{"formula": "La2ZnBi4", "sg": "P-4m2, tetragonal", "xc": "r2SCAN+rVV10", "remark": "another defect is cheaper", "lowest energy change on exchanging the positions of two dissimilar atoms [eV]": 2.39}
{"formula": "ThFeCo4Si3", "sg": "P4/mmm, tetragonal", "xc": "r²SCAN", "lowest energy change on exchanging the positions of two dissimilar atoms [eV]": 1.02}
{"formula": "HgGa4Sb4Te", "sg": "R3m", "xc": "r²SCAN", "lowest energy change on exchanging the positions of two dissimilar atoms [eV]": 0.10}
{"formula": "MnCo5Ga2", "sg": "I4/mmm, tetragonal", "xc": "r²SCAN", "lowest energy change on exchanging the positions of two dissimilar atoms [eV]": -0.30}
{"formula": "HfMn6Ge6", "sg": "P6/mmm, hexagonal", "xc": "r²SCAN", "lowest energy change on exchanging the positions of two dissimilar atoms [eV]": 2.57}
{"formula": "Ca2Pd2Al", "sg": "C2/c, monoclinic", "xc": "r²SCAN", "lowest energy change on exchanging the positions of two dissimilar atoms [eV]": 1.34}
{"formula": "Fe5Ga3Ge2", "sg": "C2/m, monoclinic", "case": "elements: metals", "xc": "r²SCAN", "lowest energy change on exchanging the positions of two dissimilar atoms [eV]": 0.04}
{"formula": "Hf2Re3Mn", "sg": "P63/mmc", "xc": "r²SCAN", "lowest energy change on exchanging the positions of two dissimilar atoms [eV]": 0.55}
{"formula": "Ag2BeSnS4", "sg": "I-4, tetragonal", "case": "elements: metals", "xc": "r2SCAN+rVV10", "lowest energy change on exchanging the positions of two dissimilar atoms [eV]": 1.08}
{"formula": "Y4Cu3Bi8", "sg": "P-4m2, tetragonal", "xc": "r2SCAN+rVV10", "remark": "another defect is cheaper", "lowest energy change on exchanging the positions of two dissimilar atoms [eV]": 2.19}
{"formula": "NiTeO4", "sg": "P2_1/c, monoclinic", "xc": "r2SCAN+U", "lowest energy change on exchanging the positions of two dissimilar atoms [eV]": 3.14}
{"formula": "Pa4Al3", "sg": "P6/mmm", "xc": "r²SCAN", "lowest energy change on exchanging the positions of two dissimilar atoms [eV]": 1.59}